unsupported 6-cation-layer (101) slab cleaved from ferroelectric o-ZrO$_2$ (Pca21), polarization along c, 1 OH⁻ adsorbed on the positive surface and 1 H⁺ on the negative surface per 37 Å² cell
functional: r2SCAN+rVV10
remark: not checked against measurements
percent change in the distance between cation planes 1 and 2 with respect to the bulk (counting from the positively polarized surface): -9.6 %
percent change in the distance between cation planes 2 and 3 with respect to the bulk (counting from the positively polarized surface): 1.6 %
percent change in the distance between cation planes 3 and 4 with respect to the bulk (counting from the positively polarized surface): -1.1 %
percent change in the distance between cation planes 4 and 5 with respect to the bulk (counting from the positively polarized surface): 4.8 %
percent change in the distance between cation planes 5 and 6 with respect to the bulk (counting from the positively polarized surface): -10.8 %

free-standing (101) slab of tetragonal (P42/nmc) HfO$_2$ with 5 cation layers, indexed with a = 3.6 Å, b = 3.6 Å, c = 5.2 Å, coverage of 3 NH$_3$ per 45 Å² on each surface
functional: r2SCAN+rVV10
remark: not checked against measurements; it may have no barrier to the lower form; only metastable
cation interlayer relaxation Δd_1,2 vs. bulk (counted from the surface inward, top and bottom averaged): 0.4 %
cation interlayer relaxation Δd_2,3 vs. bulk (counted from the surface inward, top and bottom averaged): 0.4 %

free-standing (101) slab of tetragonal (P42/nmc) Hf$_{0.5}$Zr$_{0.5}$O$_2$ with 5 cation layers, cations ordered in alternating Hf and Zr planes, 2 H$_2$O added to each face of the 45 Å² surface cell, Miller indices for a 3.6 × 3.6 × 5.2 Å cell
functional: r2SCAN+rVV10
remark: not checked against measurements; it may have no barrier to the lower form; sensitive to the arrangement of H; only metastable
cation layer 1–2 spacing change vs. bulk (layer 1 on the higher-E$_{vac}$ side): 0.2 %
cation layer 2–3 spacing change vs. bulk (layer 1 on the higher-E$_{vac}$ side): 0.4 %
cation layer 3–4 spacing change vs. bulk (layer 1 on the higher-E$_{vac}$ side): 0.8 %
cation layer 4–5 spacing change vs. bulk (layer 1 on the higher-E$_{vac}$ side): 2.8 %